BaInGa₂Ge (space group Imm2) by r2SCAN meta-GGA -> lattice parameter a 4.715 Å, lattice parameter b 4.942 Å, lattice constant c 10.60 Å, calculated density 6.244 g/cm³, average nearest-neighbour interatomic distance 2.819 Å
InAl₃P₃Sb (space group Pmm2), -3% biaxial strain in the (001) plane by r2SCAN+rVV10 -> strain energy per atom 15.98 meV per atom, direction-averaged in-plane stress σ_ip (positive for tension) -3.729 GPa